First-principles data

Compound  Symmetry  Case  Theory  Remark  Result
rhombohedral ordered Mg0.5Zn0.5SnO3  R3  -  GGA-PBE  -  hole mass (harmonic mean over directions) 2.174 m_e
tetragonal ordered BaZr0.5Ti0.5O3  P4/mmm  -  GGA-PBEsol  doubtful  hole mass (harmonic mean over directions) 1.259 m_e
Cd3SeTe2  Imm2  +1.5% biaxial strain in the (010) plane, other dimensions held  WC  -  hole mass (harmonic mean over directions) 0.136 m_e; energy relative to the unstrained cell 4.678 meV/atom; mean in-plane stress, positive in tension 1.459 GPa
PbSb2O6-type strontium metaantimonate  P-31m  -  PBE+D3(BJ)  doubtful  hole mass (harmonic mean over directions) 3.928 m_e
tetragonal SnTiBa2O6  P4/mmm  12 GPa  LDA  doubtful  hole mass (harmonic mean over directions) 1.082 m_e
tetragonal lithium hexafluoroplatinate(IV)  P42/mnm  (001) plane strained biaxially by +1%  GGA-PBEsol  doubtful  hole mass (harmonic mean over directions) 5.130 m_e
monoclinic Pb3Cd5Te8  Cm  in the Cd5Hg3Te8 lattice  PBE+D3(BJ)  -  hole mass (harmonic mean over directions) 0.470 m_e
BaAl2HfO6  Imm2  -  AM05  -  hole mass (harmonic mean over directions) 1.305 m_e
trigonal ordered GaTe0.25Se0.75  P3m1  4 GPa  GGA-PBE  -  hole mass (harmonic mean over directions) 0.157 m_e
orthorhombic WSnO5  Pmc21  -  GGA-PBEsol  doubtful  hole mass (harmonic mean over directions) 3.572 m_e
rhombohedral dialuminum tritelluride  R3  [1-100], [0001] shear strain component = +3%  LDA  -  hole mass (harmonic mean over directions) 0.426 m_e; energy relative to the unstrained cell 1.145 meV/atom; shear stress 0.402 GPa
trigonal ordered Hf0.5Ti0.5SnO4  P3m1  under uniaxial strain of +1% in the [0001] direction  GGA-PBEsol  -  hole mass (harmonic mean over directions) 2.969 m_e; energy relative to the unstrained cell 0.480 meV/atom; uniaxial stress, positive in tension 0.548 GPa
monoclinic Cd3SSe2  Cm  under uniaxial strain of -0.5% in the [001] direction  vdW-DF-C09  -  hole mass (harmonic mean over directions) 0.255 m_e
rhombohedral yttrium monoaluminate  R-3c  -  r²SCAN  -  hole mass (harmonic mean over directions) 0.964 m_e
cubic LaAlO3  Pm-3m  -1% biaxial strain in the (111) plane  GGA-PBE  doubtful  hole mass (harmonic mean over directions) 0.852 m_e
orthorhombic lanthanum orthoniobate  Pmn21  -  PBE+rVV10L  doubtful  hole mass (harmonic mean over directions) 3.166 m_e